Calculated properties

We ran vdW-DF3-opt2 on CaIn4BiSb (space group Cm) and found that its volume is 28 Å3/atom.
When Zn2Ge2P3Sb (space group C2) is calculated with PET-MAD-S 1.6 (machine-learned potential), the volume is 22 Å3/atom.
When Ga2PAs (space group Pmn21) is calculated with GFN1-xTB (tight binding), the volume is 23 Å3/atom.
We ran TM on Al3BP3Sb (space group P3m1) and found that its volume is 20 Å3/atom.
When Ag2In2SeS3 (space group C2) (+0.5% biaxial strain in the (001) plane) is calculated with SevenNet-l3i5 (machine-learned potential), the volume is 26 Å3/atom.
When PtZnGe4N4 (space group P42/mcm) is calculated with HISS, the volume is 31 Å3/atom.
We ran MACE-MPA-0 (machine-learned potential) on GaAl2B2As5 (space group R3m) and found that its volume is 20 Å3/atom.
When MgZnIn4O8 (space group F-43m) (-0.75% strain applied along the [111] axis) is calculated with PET-OMAD-S (machine-learned potential), the volume is 13 Å3/atom.